{"formula": "clean C54-TiSi₂(001) slab", "case": "surface Si atom (bonded to Si and 4 Ti, and to Ti of the adsorbate; level with the adsorbate-free surface's top heavy atom) beside reacted Ti(NEtMe)4 (split into C9H24N3Ti (on Si and Ti) and C3H8N (on Ti)), coverage 0.64 per nm²", "xc": "RPBE ΔSCF on r²SCAN+rVV10 geometries", "remark": "its lab check passed, but had no case like this; the thin slab distorts; the surface is metastable, as it has a lower form; other products may be lower", "EB(Si 2p3/2) (EF = 0, calibrated to one experimental line) [eV]": 98.79, "Si 2p3/2 binding energy shift relative to the substrate peak [eV]": -0.29}
{"formula": "perovskite CaTiO₃ with 1 Ca replaced by Sr and 1 Ti by Hf in a supercell of 8 formula units", "case": "one quasi-random cell, stress-free, space group P1", "xc": "r²SCAN+rVV10", "remark": "not checked against measurements", "Sr effective coordination number": 8.7, "maximum atomic displacement of Sr relative to its ideal position [Å]": 0.10, "mean bond distance around Ti [Å]": 1.953, "shortest Ti bond length [Å]": 1.880, "Ti effective coordination number": 5.9, "maximum atomic displacement of Ti relative to its ideal position [Å]": 0.10}
{"formula": "monoclinic ZrO2", "sg": "P21/c", "case": "Cl on O's site next to Ga on Zr's site, charge 0, on the O site with 3 Zr at 2.05 to 2.16 Å, atom: Cl with 1 Ga at 2.31 Å, 2 Zr at 2.49 to 2.53 Å and 7 O at 2.70 to 2.97 Å, part of the defect", "xc": "PBEsol ΔSCF on r²SCAN geometries", "remark": "such values missed their lab check, which had only other elements", "Cl 2p XPS chemical shift vs. Cl on the O site (q = +1) [eV]": -0.36}
{"formula": "wurtzite beryllium oxide", "sg": "P6₃mc", "case": "La incorporated on the Be sublattice (La_{Be}), charge +1", "xc": "HSE06", "on-site force constant of La along the softest direction [eV/Å²]": 26.2, "intermediate principal value of the onsite force-constant tensor Φii of the lanthanum atom [eV/Å²]": 26.2, "on-site IFC of La (stiffest axis) [eV/Å²]": 31.7}
{"formula": "(111) CaF₂", "case": "reaction Ca(HCOO)* + F* + HCOOH(g) → Ca(HCOO)2* + HF(g) at a top Ca atom (originally bonded to 7 F), 1.52 nm² cell", "xc": "HSE06-D3(BJ)//r²SCAN+rVV10", "remark": "not checked against measurements", "reaction energy of the ligand's uptake [eV]": 0.06}
{"formula": "van der Waals bilayer of MoSSe in AbA BcB registry with the Se sides of its two Se-Mo-S layers facing each other", "case": "under a vertical pressure of 2 GPa, sites lettered from the bottom, anions in capitals", "xc": "LDA", "remark": "not checked against measurements", "calculated band gap Eg [eV]": 1.13}
{"formula": "Q³ α-cristobalite SiO₂(101) surface (4.9 SiOH nm⁻²)", "case": "band of the rock of CH3 bonded to C (mixed with the rock of CH2 bonded to C and N; N-C stretch of CH2 bonded to C and N; the highest in wavenumber of 7 such; one mode per cell) at the reacting site after the step O-H* + Hf(NEt2)4 → O-Hf(NEt2)3* + HNEt2, 1.6 nm² cell", "xc": "PBEsol", "remark": "not checked against measurements; the product may have lower forms; rough, from few k-points", "infrared intensity per cell, sum of the two in-plane polarizations [km/mol]": 89}
{"formula": "amorphous phase of In-Ga-Zn-O with 10:1:1 cation stoichiometry", "case": "O atom (bonded to 2 In and 1 Zn; 2.73 Å from the defect) at an O vacancy holding one H (charge +1; as H on metal; the missing O was bonded to 2 Ga and 1 Zn; nearest metals Ga at 1.8 Å, Zn at 1.9 Å, Ga at 2.8 Å, Ga at 3.2 Å and In at 3.5 Å)", "xc": "HSE06 on r²SCAN geometries", "remark": "such values missed their lab check; a learned potential made the glass", "¹⁷O QCC (C_Q) [MHz]": 3.24}
{"formula": "a free-standing (0001) film of 10 cation layers cut from wurtzite (P63mc) GaN", "case": "2×2 cell, with 1 × (N³⁻ added on the positive face and N³⁻ taken off on the negative face) per 35 Å² cell", "xc": "r²SCAN on r²SCAN+rVV10 geometries", "remark": "not checked against measurements; unsure, as the film's gap is nearly or fully closed in r2SCAN+rVV10", "surface formation energy (mean of both faces) [J/m2]": 2.81, "E_rel (ref. bulk WZ, P63mc) [meV per cation]": 308.0, "surface charge-pair formation energy E_f with respect to the clean film (per pair, negative when favoured) [eV]": -2.400, "electron potential energy in vacuum outside the positive polar surface minus that outside the negative one [eV]": -1.10}
{"formula": "bare CaO(100) surface", "case": "reaction Ca* + 2 HCOOH(g) → Ca vacancy holding 2 H + Ca(HCOO)2(g) at a top Ca atom (originally bonded to 5 O), 1.37 nm² cell", "xc": "HSE06-D3(BJ)//r²SCAN+rVV10", "remark": "r2SCAN+rVV10 missed its lab check on which materials etch", "overall reaction energy, normalised to the number of atoms removed [eV]": 0.05}
{"formula": "cobalt disilicide", "sg": "Fm3̄m", "case": "isolated 1.13 nm thick (110) slab, 6 atomic layers, with 5 N atoms/nm² adsorbed in an ordered layer on the top face, 300 K, current along [001]", "xc": "PBEsol on rescaled r²SCAN geometries", "remark": "not checked against measurements", "ballistic conductance per unit width at E − EF = -0.2 eV [G₀/nm]": 5.99, "ballistic conductance per unit width at E − EF = -0.1 eV [G₀/nm]": 5.46, "ballistic conductance per unit width at E − EF = +0.1 eV [G₀/nm]": 7.71, "ballistic conductance per unit width at E − EF = +0.2 eV [G₀/nm]": 7.13}
{"formula": "monoclinic HfO2", "sg": "P21/c", "case": "Sr on Hf's site next to a vacancy of O, charge +1, spin 1/2, on the O site with 3 Hf at a mean 2.08 Å, about C1 symmetry, nucleus: O with 3 Hf at 2.04 to 2.20 Å, 2.97 Å from the atom with the most spin", "xc": "DD-PBE0 on HSE06 geometries", "remark": "this charge is never the stable one", "isotropic hyperfine interaction with the oxygen-17 nucleus [MHz]": -2.73, "¹⁷O dipolar hyperfine coupling T (A∥ = a_iso + 2T) [MHz]": -3.44, "eQV_zz/h at the ¹⁷O nucleus [MHz]": 1.30, "spin density integrated over the atom's Voronoi cell [electrons]": 0.019}
{"formula": "hydroxylated wurtzite ZnO(101̄0) (OH_t 3.0 nm⁻², OH_br 3.0 nm⁻², H₂O 3.0 nm⁻²)", "case": "C atom (in C4H10AlO; bonded to 3 H and C; one of 2 alike) of the adsorbed product of the step O-H* + AlMe2(OiPr) → O-AlMe(OiPr)* + CH4, coverage 0.75 per nm²", "xc": "HSE06 ΔSCF on r²SCAN+rVV10 geometries", "remark": "not checked against measurements; the product may have lower forms", "C 1s CLS (zero at C attached to 3 H and C in gas-phase Me2AlOiPr) [eV]": -0.89}
{"formula": "aluminum nitride", "case": "P incorporated on the Al sublattice (P_{Al}), net spin 1 μB at charge +1 and 0 μB at charge 0, in a metastable form at charge +1", "xc": "r2SCAN", "remark": "one charge is never the lowest (negative U); such energies were too low in their lab check", "vertical emission energy for radiative capture of an electron by the defect in charge state +1 [eV]": 0.53, "E_opt (vertical), electron photoionization to the conduction band from charge 0 [eV]": 3.58, "vertical emission energy for radiative capture of a hole by the defect in charge state 0 [eV]": 1.32, "vertical optical ionization energy, hole to the valence band, initial charge state +1 [eV]": 4.38}
{"formula": "As vacancy near the As-terminated GaAs(001)/Al₂O₃ interface", "case": "3.6 Å into the GaAs from interface 1, the upper As-terminated (001) face of GaAs against Al2O3, at a site bonded to 4 Ga", "xc": "HSE06", "remark": "one site in one model; the defect moves or rebonds away from this site; this method missed its lab check", "a_iso (75As, atom with the most spin, q = -2) [MHz]": 13.1}
{"formula": "interstitial H near the HfO₂/Ge(001) interface", "case": "3.9 Å into the Ge from interface 1, the upper (001) face of Ge against HfO2, bonded to 1 Ge at charge +1, bonded to 1 Ge at charge -1", "xc": "TASK", "remark": "one site in one model; includes a wider rearrangement of the stack; not converged with the cell's size; its depth differs with its charge; the same calculation in HSE06 missed its lab check", "U_eff (q = 0) [eV]": -1.72}
{"formula": "reaction Ir(acac)3* → Ir(CH₃C(O)CC(CH₃)O)(acac)2* + H* on Ir(211) predosed with 2.2 B per nm²", "case": "1.82 nm² cell, acac: acetylacetonate", "xc": "RPBE//rev-vdW-DF2", "activation barrier relative to the adsorbed reactant [eV]": 1.07, "transition-state energy relative to the gas-phase reactant [eV]": 1.02}
{"formula": "splitting of surface-bound N₂H₄ into 2 surface-bound NH₂ fragments on the (110) face of molybdenum already carrying 1.8 CH₂CHCHCH₂ per square nanometer", "case": "1.12 nm² cell", "xc": "r²SCAN+rVV10//rev-vdW-DF2", "remark": "not checked against measurements; the layer has a lower arrangement that the search missed", "ΔrE for separately adsorbed species [eV]": -3.30}
{"formula": "otherwise H-covered diamond(111) surface", "case": "reaction PH2* → PH* + H* (decomposition of an adsorbed fragment; the group's H moves to a surface C atom that is two bonds from its site) at two neighbouring top atoms (C-PH2 and bare C), 0.88 nm² cell", "xc": "r²SCAN+rVV10", "TS bond length of the new H-C bond [Å]": 1.60, "TS bond length of the scissile P-H bond [Å]": 1.63, "lower bound on the magnitude of the unstable-mode frequency at the transition state [cm⁻¹]": 1332}
{"formula": "product complex of the gas-phase protolysis Rh(hfac)(CO)2 + H2O2 → Rh(OOH)(CO)2 + Hhfac", "case": "singlet; Hhfac: hexafluoroacetylacetone (enol), hfac: hexafluoroacetylacetonate", "xc": "ωB97X-D3(BJ)", "scissile Rh–O bond distance [Å]": 3.29, "MBO(Rh–O) for the bond broken during the reaction": 0.02, "scissile H–O bond distance [Å]": 1.68, "MBO(H–O) for the bond broken during the reaction": 0.13, "Rh–O distance (bond formed in the reaction) [Å]": 1.99, "MBO of the Rh–O bond that forms in the reaction": 0.84}
{"formula": "amorphous In-Ga mixed oxide with a molar In-to-Ga ratio of 1:5", "case": "O atom (bonded to 2 In and 2 Ga; 3.88 Å from the defect) at interstitial H (charge +1; as a hydroxyl; nearest metals Ga at 2.3 Å, Ga at 2.6 Å, Ga at 2.8 Å, Ga at 2.8 Å and Ga at 2.8 Å)", "xc": "LAK on r²SCAN geometries", "remark": "such values missed their lab check; a learned potential made the glass", "¹⁷O QCC (C_Q) [MHz]": 2.50}
{"formula": "reaction Al(CH3)3Cl* + ZrCpCl2* → Zr(CH3)CpCl2* + Al(CH3)2Cl* on Al-terminated D023-ZrAl3(110)", "xc": "harmonic transition-state theory on RPBE//rev-vdW-DF2", "log₁₀(k1/s⁻¹), forward step, per site with θ = 1 for each adsorbed reactant, T = 200 °C": -3.2, "log₁₀(k1/s⁻¹), forward step, per site with θ = 1 for each adsorbed reactant, T = 300 °C": -0.6, "log₁₀(k1/s⁻¹), forward step, per site with θ = 1 for each adsorbed reactant, T = 400 °C": 1.2, "log10 of the reverse rate coefficient in s⁻¹ per surface site at 300 °C, for unit coverages of the reacting species": 3.3}
{"formula": "Ni(tmeda)(C2H5)Cl adsorbed on Al-terminated Ni2Al3(10-11)", "case": "tmeda: tetramethylethylenediamine", "xc": "optB88-vdW//rev-vdW-DF2", "remark": "the same calculation in rev-vdW-DF2 missed its lab check; a bond is so stretched that an adsorbate may be little more than its pieces; a pose with a barely broken bond is lower; some starts fell apart, so it may be short-lived", "formation energy with Ni(s), CH₄(g), NH₃(g), HCl(g) and H₂(g) as reference species [eV]": 3.50}
{"formula": "gallium oxide", "sg": "R3̄c", "case": "corundum-type structure, in tension along [10-10], other stresses relaxed", "xc": "r2SCAN", "lowest phonon frequency at 8.8% tensile strain (small-supercell wavevectors, translational modes excluded, negative if imaginary) [THz]": 3.05}
{"formula": "Ge dangling-bond centre with two Ge and one Si neighbours near the interface of SiO₂ and relaxed Si₀.₂₅Ge₀.₇₅(001)", "case": "0.5 Å into the Si0.25Ge0.75 from interface 2, total charge 0, reaction: Ge• + HCl → Ge-Cl + H", "xc": "HSE06", "remark": "one path at one site in one model; a route with other bond changes is lower; not checked against measurements", "ΔETS vs. DB⁰ + HCl(g) [eV]": 1.41}
{"formula": "alpha-AlF₃(112̄0)", "case": "reaction Al(HCOO)* + F* + HCOOH(g) → Al(HCOO)2* + HF(g) at a top Al atom (originally bonded to 5 F), 1.39 nm² cell", "xc": "r²SCAN+rVV10", "remark": "not checked against measurements", "reaction energy of the ligand's uptake [eV]": -1.10}
{"formula": "silicon", "case": "substitutional W (W_{Si}), charge -1, 1 unpaired electron", "xc": "r²SCAN + T-matrix", "remark": "not checked against measurements; leaves out scattering by the defect's spin or reorientation; sensitive to a small gap between the defect's levels", "lowest resonant phonon-scattering frequency, sharp or broad, from the scattering phase shifts [THz]": 2.2}
{"formula": "A-type lanthanum oxide", "case": "Ir incorporated on the La sublattice (Ir_{La}), with the pure elements as reservoirs", "xc": "HSE06", "remark": "a hybrid suits this metal reservoir poorly; not checked against measurements", "formation energy E_f of the defect with charge -1 for a Fermi level at the top of the valence band [eV]": 11.10, "formation energy E_f of the defect with charge -2 for a Fermi level at the top of the valence band [eV]": 14.25, "formation energy E_f of the defect with charge -4 for a Fermi level at the top of the valence band [eV]": 22.42}
{"formula": "amorphous phase of In-Ga-Zn-O with 2:1:2 cation stoichiometry", "case": "O atom (bonded to 1 In, 1 Ga and 1 Zn at 1.81 to 2.11 Å), defect-free, quenched sample 6", "xc": "r2SCAN", "remark": "such values missed their lab check; a learned potential made the glass", "¹⁷O QCC (C_Q) [MHz]": 4.71, "quadrupolar asymmetry parameter ηQ": 0.76}
{"formula": "amorphous In-Zn oxide (In:Zn = 1:2)", "case": "O atom (bonded to 4 Zn; 2.85 Å from the defect) at an O vacancy holding one H (charge +1; as H on metal; the missing O was bonded to 3 In and 2 Zn; nearest metals Zn at 1.9 Å, In at 2.1 Å, In at 2.5 Å, In at 2.7 Å and Zn at 2.7 Å)", "xc": "r2SCAN", "remark": "not checked against measurements; a learned potential made the glass; without the cell's charged background, about 0.2 eV higher per unit of positive charge; with the core hole its sign may differ", "ΔEB(O 1s, initial state) with respect to the pristine-film O average [eV]": 0.10, "O 1s binding energy shift in the initial-state approximation, relative to the same atom without the defect [eV]": -0.08}
{"formula": "bare Co(0001)", "case": "ordered monolayer of the phosphonic acid C10H6F17O3P (R-PO(OH)2 → RPO3H* + ½ H2, R = 1H,1H,2H,2H-perfluorodecyl), 2.72 molecules per nm², 1 per cell", "xc": "rev-vdW-DF2", "remark": "this kind of calculation missed its lab check; such tilts were far too large", "cant angle of the chains from the surface normal [deg]": 47}
{"formula": "gaseous Ru(CO)3", "case": "name: tricarbonylruthenium", "xc": "G0W0@ωB97X-D3(BJ)//ωB97X-D3(BJ)", "remark": "not checked against measurements", "ionization energy of occupied level 1, counted from the highest, degenerate levels grouped [eV]": 7.8, "ionization energy of occupied level 2, counted from the highest, degenerate levels grouped [eV]": 8.5, "ionization energy of occupied level 3, counted from the highest, degenerate levels grouped [eV]": 9.0, "ionization energy of occupied level 4, counted from the highest, degenerate levels grouped [eV]": 10.1, "ionization energy of occupied level 5, counted from the highest, degenerate levels grouped [eV]": 14.4, "ionization energy of occupied level 6, counted from the highest, degenerate levels grouped [eV]": 15.5}